DFT results

InAu₄Sr (space group No. 216) / WC / reflectance at 589 nm: 67.81 % / refractive index at 589 nm: 1.800 / extinction coefficient at 589 nm: 3.811 / refractive index at 193 nm: 1.189 / extinction coefficient at 193 nm: 1.479
Pb₄Ir (space group No. 125) / DFT (r2SCAN) / reflectance at 589 nm: 62.65 % / refractive index at 589 nm: 2.954 / extinction coefficient at 589 nm: 4.000 / refractive index at 193 nm: 0.777 / extinction coefficient at 193 nm: 2.107
indium tantalate (space group No. 109), neutral Ta-on-In antisite (TaIn), 24-atom cell / MVS (remark: doubtful: the moment doesn't fit the electron count, so bands are partly filled on this k-mesh) / reflectance at 589 nm: 7.788 % / refractive index at 589 nm: 1.765 / extinction coefficient at 589 nm: 0.106 / refractive index at 193 nm: 2.223 / extinction coefficient at 193 nm: 1.306
TcRbF₆ (space group No. 166) / DFT (r2SCAN) / reflectance at 589 nm: 7.233 % / refractive index at 589 nm: 1.736 / extinction coefficient at 589 nm: 0.001 / refractive index at 193 nm: 1.357 / extinction coefficient at 193 nm: 0.004
Ti₄P₅ (space group No. 87) / DFT (r2SCAN) / reflectance at 589 nm: 48.45 % / refractive index at 589 nm: 3.463 / extinction coefficient at 589 nm: 2.637 / refractive index at 193 nm: 1.513 / extinction coefficient at 193 nm: 1.793
B2 RuAl (space group Pm-3m) / DFT (PBEsol) (remark: doubtful) / reflectance at 589 nm: 29.44 % / refractive index at 589 nm: 1.525 / extinction coefficient at 589 nm: 1.507
D03 Ta₃W (space group No. 225) / DFT (r2SCAN) (remark: doubtful) / reflectance at 589 nm: 45.53 %
CuFe₂Ti₃ (space group No. 123) / DFT-LDA / reflectance at 589 nm: 55.31 % / refractive index at 589 nm: 4.090 / extinction coefficient at 589 nm: 3.271 / refractive index at 193 nm: 0.861 / extinction coefficient at 193 nm: 2.161
WTiSiGe3 (space group C2) / DFT-LDA / reflectance at 589 nm: 54.01 % / refractive index at 589 nm: 4.032 / extinction coefficient at 589 nm: 3.123 / refractive index at 193 nm: 1.624 / extinction coefficient at 193 nm: 3.520
SnAg₆SO₈ (space group No. 141) / DFT (PBEsol) / reflectance at 589 nm: 26.35 % / refractive index at 589 nm: 2.792 / extinction coefficient at 589 nm: 0.886 / refractive index at 193 nm: 1.857 / extinction coefficient at 193 nm: 0.847
ZnCdRb₂F₆ (space group No. 225), In atom occupying a Cd lattice site (InCd), 1 in 4 / DFT (r2SCAN) / reflectance at 589 nm: 3.857 % / refractive index at 589 nm: 1.465 / extinction coefficient at 589 nm: 0.137 / refractive index at 193 nm: 1.719 / extinction coefficient at 193 nm: 0.126
NiCs₂BrCl₅ (space group No. 107), I atom occupying a Cl lattice site (ICl) (site 1 of 2), 5% I / DFT (PBEsol) (remark: doubtful) / reflectance at 589 nm: 6.426 % / refractive index at 589 nm: 1.415